{"compound": "amorphous In-Ga-Zn-O (In:Ga:Zn = 1:3:2)", "system": "O atom (neighbours Ga at 1.84 Å (which has 4 O), In at 2.09 Å (5 O), In at 2.16 Å (6 O)), defect-free, quenched sample 3, 1 eV broadening, energy scale calibrated to ZnO's measured peak", "method": "r²SCAN with a full core hole", "remark": "such values missed their lab check; a learned potential made the glass", "energy position of peak 5 of 6 in the O K-edge X-ray absorption near-edge structure [eV]": 541.8, "energy position of peak 6 of 6 in the O K-edge X-ray absorption near-edge structure [eV]": 544.3}